Computed values

1. reaction of the HF$_2$⁻ anion with Ga(OH)$_2$(H$_2$O)–PH$_2$ (model compound for GaP) that cleaves the Ga–P linkage in water, pathway with the entering group first bound to the metal, at 1 M etchant with 3 more explicit waters: B3LYP-D4/C-PCM (remark: this method missed its lab check; the metal has fewer neighbors than in many solids, so may react far more easily than its film; the metal may hold too few waters; ωB97M-V's barriers on metals are below measured ones) Gibbs energy rise at 25 °C (between the two points that set ωB97M-V's barrier) 66.6 kJ/mol
2. quartz (silica) (No. 154), Au$_{\mathrm{Si}}$ center, spin magnetic moments of 1 and 0 μB in charge states 0 and -1, respectively: DD-r2SCAN transition level above valence band (0/-1) 3.56 eV, transition level below conduction band (0/-1) 7.02 eV
3. fluorinated m-HfO$_2$($\bar{1}$11) (18.3 F/nm²) with adsorbed N$_2$, associative (non-dissociative) adsorption at 0.76 nm⁻²: ωB97M-V//r2SCAN+rVV10 (remark: not checked against measurements; the surface is metastable, as it has a lower form) adsorption energy (negative if bound) -0.23 eV
4. wurtzite Al0.75Sc0.25N with Ca on 2.08% of the cation sites and Zr on 2.08% of the cation sites, stress-free, one quasi-random Al34Sc12ZrCaN48 cell, single domain: DFT (LDA) (remark: the same calculation in r2SCAN+rVV10 missed its lab check) piezoelectric constant d33 20.4 pm/V, piezoelectric constant d31 -7.6 pm/V, piezoelectric constant d15 -3.3 pm/V, piezoelectric constant d33,f of a clamped film (along c) 11.11 pm/V
5. amorphous In-Ga-Zn oxide (In:Ga:Zn = 3:1:2), Zn atom (bonded to 4 O; 3.67 Å from the defect) at interstitial H (charge -1; as H on metal; nearest metals In at 1.8 Å, In at 2.0 Å, In at 2.8 Å, In at 3.0 Å and In at 3.4 Å): HSE06 on r2SCAN geometries (remark: such values missed their lab check; a learned potential made the glass; usually not the lowest form at this charge; includes a lasting rearrangement of the glass; the sign means little, as η is near 1) quadrupole coupling C_Q of ⁶⁷Zn 11.0 MHz
6. RuH$_2$(PF$_3$)$_2$* → RuH(PF$_3$)$_2$* + H* step on ruthenium/silicon-terminated CsCl-type RuSi(110): optB88-vdW//rev-vdW-DF2 (remark: the same calculation in rev-vdW-DF2 missed its lab check) activation barrier from the adsorbed reactant 0.36 eV
7. titanium trialuminide (No. 139), isolated 1.93 nm thick (001) slab, D022 structure, 9 atomic layers, both faces Al-terminated, 300 K, current along [010]: RPBE on rescaled r2SCAN geometries (remark: not checked against measurements) ballistic conductance per width 8.92 G₀/nm, ballistic conductance per cross-sectional area 0.354 ×10¹⁵ S/m², ratio to the bulk's ballistic conductance per area 0.661, ratio to the bulk's conductivity (at the same constant relaxation time) 0.521
8. reaction SiCl$_2$(CO)(g) → SiCl(CO)(g) + Cl(g): CCSD(T)//ωB97X-D3(BJ) (remark: not checked against measurements) bond dissociation energy at 0 K 3.88 eV